{"formula": "GaTaMoO7", "sg": "P21/c", "case": "no spin", "xc": "r2SCAN+rVV10", "formation energy [eV per atom]": -2.45}
{"formula": "CrRuO5", "sg": "P-1", "xc": "r2SCAN+rVV10", "formation energy [eV per atom]": -1.45}
{"formula": "FrFe2Cl7", "sg": "#15", "xc": "r2SCAN+U", "formation energy [eV per atom]": -1.31}
{"formula": "ZnScN", "sg": "#129", "xc": "r2SCAN", "formation energy [eV per atom]": -1.43}
{"formula": "NaCoTaO4", "sg": "#60", "xc": "r2SCAN+U", "formation energy [eV per atom]": -2.42}
{"formula": "CuCdAlTe3", "sg": "#8", "xc": "HSE06+D3", "formation energy [eV per atom]": -0.41}
{"formula": "ordered Co2Ge0.5Si0.5", "sg": "#33", "xc": "PBEsol", "formation energy [eV per atom]": -0.32}
{"formula": "LaMnFeCrN4", "sg": "#144", "xc": "r2SCAN", "formation energy [eV per atom]": -0.76}
{"formula": "TlZn2AuO4", "sg": "R-3m", "xc": "r2SCAN", "formation energy [eV per atom]": -1.06}
{"formula": "KBi2ScTiOs2O12", "sg": "#1", "xc": "HSE06", "formation energy [eV per atom]": -1.75}
{"formula": "CuIn2GaO5", "sg": "P-6m2", "xc": "r2SCAN", "formation energy [eV per atom]": -1.69}
{"formula": "AgTiVO5", "sg": "#14", "xc": "r2SCAN", "formation energy [eV per atom]": -2.39}
{"formula": "FeNi2Ge3", "sg": "Pnma", "xc": "PBEsol", "formation energy [eV per atom]": -0.29}
{"formula": "NiSi2S5", "sg": "Pnma", "xc": "r2SCAN+rVV10", "formation energy [eV per atom]": -0.54}
{"formula": "MnTlAs", "sg": "#129", "xc": "r2SCAN", "formation energy [eV per atom]": -0.31}
{"formula": "Sc3Si", "sg": "Pnma", "xc": "r2SCAN", "formation energy [eV per atom]": -0.49}
{"formula": "ZrWO5", "sg": "#62", "xc": "r2SCAN+rVV10", "formation energy [eV per atom]": -2.86}
{"formula": "Y3CuO5", "sg": "P-1", "xc": "r2SCAN", "formation energy [eV per atom]": -3.21}
{"formula": "CaAgSe2", "sg": "#14", "xc": "r2SCAN", "formation energy [eV per atom]": -1.11}
{"formula": "KCd2MnO4(OH)4", "sg": "#2", "xc": "r2SCAN", "formation energy [eV per atom]": -1.28}
{"formula": "Sc2Si", "sg": "P4/nmm", "xc": "r2SCAN", "formation energy [eV per atom]": -0.65}
{"formula": "Hf5TiN5", "sg": "#12", "xc": "r2SCAN", "formation energy [eV per atom]": -1.72}
{"formula": "Zr2Mn5Sn3", "sg": "#139", "xc": "r2SCAN", "formation energy [eV per atom]": -0.27}
{"formula": "Mn3H2", "sg": "#63", "xc": "r2SCAN", "formation energy [eV per atom]": -0.06}